Simulation summary

Task: estimate the rev-vdW-DF2//ωB97M-V result for the gas-phase reaction CH3NC(CH3)NCO → CH3NCCH2 + NHCO (remark: the same calculation in ωB97M-V missed its lab check on main-group barriers).
Answer: ΔH‡_298 (single step) 163.3 kJ mol⁻¹

Task: estimate the PBE0-D3(BJ)//ωB97X-D3(BJ) result for the vapor-phase ligand metathesis of SiH3N(CH3)2 with AlI3 giving SiH2IN(CH3)2 and AlHI2 (remark: not checked against measurements; the saddle lies below the separated products).
Answer: activation enthalpy at 298 K relative to the separated reactants on the singlet surface 11.3 kJ mol⁻¹

Task: estimate the r²SCAN-D4//ωB97X-D3(BJ) result for the gas-phase ligand exchange SnCl4 + BH3 → SnHCl3 + BH2Cl (remark: not checked against measurements).
Answer: activation enthalpy at 298 K relative to the separated reactants on the singlet surface -13.3 kJ mol⁻¹

Q: What does r²SCAN-D4//PBE0-D3(BJ) give for the gas-phase reaction AsH2Ph → AsH + C6H6 (remark: not checked against measurements; the program warned about an electronic state; the products need a change of spin)?
A: The ΔH^‡(298 K), single step is 181.3 kJ mol⁻¹.